DFT results

Within optB88-vdW, As1 B10 N8 P1 [C222, #21] (remark: doubtful: it includes the strain energy of another functional's geometry) is found to have an energy of mixing from B5N4P and B5N4As in the I-4m2 structure of 1.558 meV/atom.